Calculated properties

BiTeO4 (space group Cc), neutral Te vacancy (3-fold site), 24-atom cell, from the pure elements
functional: vdW-DF-cx
remark: doubtful: it includes the strain energy of another functional's geometry
defect formation enthalpy ΔH<sub>f</sub>: 6.31 eV